Calculations on substitutional Cu on the Si site at the CSL interface of B20-type CoSi(001) against O-terminated α-quartz SiO2(0001) (one impurity atom per 1.54 nm², near-coincidence match of 8:7 surface cells, in-plane rotation 0°, misfit accommodated by straining SiO2 2.9% and 1.8%) with RPBE (remark: not checked against measurements; an idealized interface, with no sites tried inside the SiO2; the partner has distorted; the host has moments that may be an artifact; the interface was relaxed in a higher electronic state) yield a segregation energy from a substitutional site in bulk CoSi (negative if bound) (most stable site) of -0.77 eV. Calculations on P_Si at the CSL interface between B20-type CoSi(001) and WC-type TaN(0001) with Ta termination of the TaN (one impurity atom per 1.54 nm², near-coincidence match of 8:21 surface cells, in-plane rotation 0°, misfit accommodated by straining TaN -0.5% and -1.5%) with RPBE (remark: not checked against measurements; an idealized interface, with no sites tried inside the TaN; the interface was relaxed in a higher electronic state) yield a segregation energy from a substitutional site in bulk CoSi (negative if bound) (most stable site) of -0.85 eV.